Within HSE06 + spin-orbit coupling, In0.5Al0.125Ga0.375As/GaAs0.0625Sb0.9375 on InP(001) is found to have a conduction band discontinuity ΔE$_c$ (positive if higher in GaAs$_{0.0625}$Sb$_{0.9375}$) of 0.725 eV, a valence band discontinuity ΔE$_v$ (positive if higher in In$_{0.5}$Al$_{0.125}$Ga$_{0.375}$As) of -0.861 eV, a calculated E$_g$(In$_{0.5}$Al$_{0.125}$Ga$_{0.375}$As) of 0.825 eV and a calculated E$_g$(GaAs$_{0.0625}$Sb$_{0.9375}$) of 0.688 eV. the junction between Ga$_{0.5625}$In$_{0.4375}$As and Ga$_{0.375}$In$_{0.625}$As grown on In$_{0.375}$Ga$_{0.625}$As(001) was studied in HSE06 + spin-orbit coupling, where its conduction band discontinuity ΔE$_c$ (positive if higher in Ga0.375In0.625As) equals -0.0952 eV, its valence band discontinuity ΔE$_v$ (positive if higher in Ga0.5625In0.4375As) equals -0.0689 eV, its calculated E$_g$(Ga0.5625In0.4375As) equals 0.723 eV and its calculated E$_g$(Ga0.375In0.625As) equals 0.559 eV. the junction between Ga0.875In0.125As and In0.3125Al0.5Ga0.1875As0.625P0.375 grown on Ga0.875In0.125As(001) was studied in HSE06 + spin-orbit coupling, where its conduction band discontinuity ΔE$_c$ (positive if higher in In$_{0.3125}$Al$_{0.5}$Ga$_{0.1875}$As$_{0.625}$P$_{0.375}$) equals 0.520 eV, its valence band discontinuity ΔE$_v$ (positive if higher in Ga0.875In0.125As) equals 0.423 eV, its calculated E$_g$(Ga0.875In0.125As) equals 1.05 eV and its calculated E$_g$(In$_{0.3125}$Al$_{0.5}$Ga$_{0.1875}$As$_{0.625}$P$_{0.375}$) equals 1.99 eV. Within HSE06 + spin-orbit coupling, In0.375Ga0.625As/In0.875Al0.125P on In0.375Al0.625As(001) is found to have a conduction band discontinuity ΔE$_c$ (positive if higher in In$_{0.875}$Al$_{0.125}$P) of 0.432 eV, a valence band discontinuity ΔE$_v$ (positive if higher in In$_{0.375}$Ga$_{0.625}$As) of 0.511 eV, a calculated E$_g$(In$_{0.375}$Ga$_{0.625}$As) of 0.726 eV and a calculated E$_g$(In$_{0.875}$Al$_{0.125}$P) of 1.67 eV. Within HSE06 + spin-orbit coupling, In0.4375Ga0.5625As0.5625P0.4375/In0.5Ga0.5P on GaAs(001) is found to have a conduction band discontinuity ΔE$_c$ (positive if higher in In$_{0.5}$Ga$_{0.5}$P) of 0.287 eV, a valence band discontinuity ΔE$_v$ (positive if higher in In$_{0.4375}$Ga$_{0.5625}$As$_{0.5625}$P$_{0.4375}$) of 0.372 eV, a calculated E$_g$(In$_{0.4375}$Ga$_{0.5625}$As$_{0.5625}$P$_{0.4375}$) of 1.28 eV and a calculated E$_g$(In$_{0.5}$Ga$_{0.5}$P) of 1.94 eV. the junction between ZnO and Zn$_{0.8125}$Cd$_{0.1875}$O grown on Cd$_{0.25}$Zn$_{0.75}$O(0001) was studied in HSE06 + spin-orbit coupling, where its conduction band discontinuity ΔE$_c$ (positive if higher in Zn0.8125Cd0.1875O) equals -0.382 eV, its calculated E$_g$(ZnO) equals 2.47 eV and its calculated E$_g$(Zn0.8125Cd0.1875O) equals 1.97 eV. the junction between Ga$_{0.4375}$In$_{0.5625}$As and Al$_{0.75}$Ga$_{0.25}$As$_{0.5625}$Sb$_{0.4375}$ grown on InP(001) was studied in HSE06 + spin-orbit coupling, where its conduction band discontinuity ΔE$_c$ (positive if higher in Al$_{0.75}$Ga$_{0.25}$As$_{0.5625}$Sb$_{0.4375}$) equals 0.946 eV, its valence band discontinuity ΔE$_v$ (positive if higher in Ga0.4375In0.5625As) equals -0.00328 eV, its calculated E$_g$(Ga0.4375In0.5625As) equals 0.601 eV and its calculated E$_g$(Al$_{0.75}$Ga$_{0.25}$As$_{0.5625}$Sb$_{0.4375}$) equals 1.54 eV. Within HSE06 + spin-orbit coupling, the junction between In$_{0.125}$Ga$_{0.875}$As$_{0.125}$Sb$_{0.875}$ and AlSb$_{0.875}$As$_{0.125}$ grown on GaSb(001) is found to have a conduction band discontinuity ΔE$_c$ (positive if higher in AlSb0.875As0.125) of 0.626 eV, a valence band discontinuity ΔE$_v$ (positive if higher in In$_{0.125}$Ga$_{0.875}$As$_{0.125}$Sb$_{0.875}$) of 0.478 eV, a calculated E$_g$(In$_{0.125}$Ga$_{0.875}$As$_{0.125}$Sb$_{0.875}$) of 0.404 eV and a calculated E$_g$(AlSb0.875As0.125) of 1.51 eV. Within HSE06 + spin-orbit coupling, In0.5625Ga0.4375As/In0.375Al0.625As0.875Sb0.125 on InP(001) is found to have a conduction band discontinuity ΔE$_c$ (positive if higher in In$_{0.375}$Al$_{0.625}$As$_{0.875}$Sb$_{0.125}$) of 0.677 eV, a valence band discontinuity ΔE$_v$ (positive if higher in In$_{0.5625}$Ga$_{0.4375}$As) of 0.119 eV, a calculated E$_g$(In$_{0.5625}$Ga$_{0.4375}$As) of 0.601 eV and a calculated E$_g$(In$_{0.375}$Al$_{0.625}$As$_{0.875}$Sb$_{0.125}$) of 1.40 eV. the junction between GaSb$_{0.5}$As$_{0.5}$ and Al$_{0.25}$In$_{0.75}$As grown on InP(001) was studied in HSE06 + spin-orbit coupling, where its conduction band discontinuity ΔE$_c$ (positive if higher in Al0.25In0.75As) equals -0.296 eV, its valence band discontinuity ΔE$_v$ (positive if higher in GaSb0.5As0.5) equals 0.434 eV, its calculated E$_g$(GaSb0.5As0.5) equals 0.741 eV and its calculated E$_g$(Al0.25In0.75As) equals 0.878 eV. Within HSE06 + spin-orbit coupling, the junction between In$_{0.1875}$Ga$_{0.8125}$As$_{0.25}$Sb$_{0.75}$ and In$_{0.4375}$Al$_{0.25}$Ga$_{0.3125}$As$_{0.1875}$Sb$_{0.8125}$ grown on GaSb(001) is found to have a conduction band discontinuity ΔE$_c$ (positive if higher in In$_{0.4375}$Al$_{0.25}$Ga$_{0.3125}$As$_{0.1875}$Sb$_{0.8125}$) of 0.267 eV, a valence band discontinuity ΔE$_v$ (positive if higher in In$_{0.1875}$Ga$_{0.8125}$As$_{0.25}$Sb$_{0.75}$) of 0.0320 eV, a calculated E$_g$(In$_{0.1875}$Ga$_{0.8125}$As$_{0.25}$Sb$_{0.75}$) of 0.313 eV and a calculated E$_g$(In$_{0.4375}$Al$_{0.25}$Ga$_{0.3125}$As$_{0.1875}$Sb$_{0.8125}$) of 0.612 eV. the junction between GaSb$_{0.5}$As$_{0.5}$ and Al$_{0.9375}$Ga$_{0.0625}$As$_{0.25}$Sb$_{0.75}$ grown on InP(001) was studied in HSE06 + spin-orbit coupling, where its conduction band discontinuity ΔE$_c$ (positive if higher in Al$_{0.9375}$Ga$_{0.0625}$As$_{0.25}$Sb$_{0.75}$) equals 0.363 eV, its valence band discontinuity ΔE$_v$ (positive if higher in GaSb0.5As0.5) equals 0.157 eV, its calculated E$_g$(GaSb0.5As0.5) equals 0.741 eV and its calculated E$_g$(Al$_{0.9375}$Ga$_{0.0625}$As$_{0.25}$Sb$_{0.75}$) equals 1.26 eV. the junction between ZnTe and MgS grown on CdS$_{0.965}$Se$_{0.035}$(001) was studied in HSE06 + spin-orbit coupling, where its conduction band discontinuity ΔE$_c$ (positive if higher in MgS) equals -0.215 eV, its valence band discontinuity ΔE$_v$ (positive if higher in ZnTe) equals 2.48 eV, its calculated E$_g$(ZnTe) equals 2.02 eV and its calculated E$_g$(MgS) equals 4.29 eV. the junction between Ga$_{0.625}$In$_{0.375}$As and In$_{0.1875}$Al$_{0.25}$Ga$_{0.5625}$P grown on In$_{0.125}$Al$_{0.875}$As(001) was studied in HSE06 + spin-orbit coupling, where its conduction band discontinuity ΔE$_c$ (positive if higher in In$_{0.1875}$Al$_{0.25}$Ga$_{0.5625}$P) equals 0.454 eV, its valence band discontinuity ΔE$_v$ (positive if higher in Ga0.625In0.375As) equals 0.511 eV, its calculated E$_g$(Ga0.625In0.375As) equals 0.788 eV and its calculated E$_g$(In$_{0.1875}$Al$_{0.25}$Ga$_{0.5625}$P) equals 1.75 eV. Within HSE06 + spin-orbit coupling, the junction between Zn$_{0.75}$Cd$_{0.25}$O and Zn$_{0.625}$Mg$_{0.375}$O grown on ZnO(0001) is found to have a conduction band discontinuity ΔE$_c$ (positive if higher in Zn0.625Mg0.375O) of 1.08 eV, a calculated E$_g$(Zn0.75Cd0.25O) of 1.86 eV and a calculated E$_g$(Zn0.625Mg0.375O) of 3.34 eV. the junction between PbTiO3 and KSb0.5Nb0.5O3 grown on KSb0.5Nb0.5O3(001) was studied in a dielectric-dependent hybrid + spin-orbit coupling (remark: this method failed a lab check: barrier for electrons), where its conduction band discontinuity ΔE$_c$ (positive if higher in KSb0.5Nb0.5O3) equals 0.709 eV.